First-principles data

formula & symmetry & functional & total magnetic moment per atom [μ_B/atom] \\
\hline
Ag2 Al6 Co3 Ni1 & I4mm, tetragonal & PBEsol+SOC & 0.08 \\
Cu2 Gd1 Ge2 & I4/mmm, tetragonal & PBEsol & 1.39 \\
As1 Ni2 O8 P1 & Imm2, orthorhombic & r2SCAN & 0.17 \\
Al4 Cu1 O8 Zn1 & F-43m, cubic & r2SCAN+D3(BJ) & 0.07 \\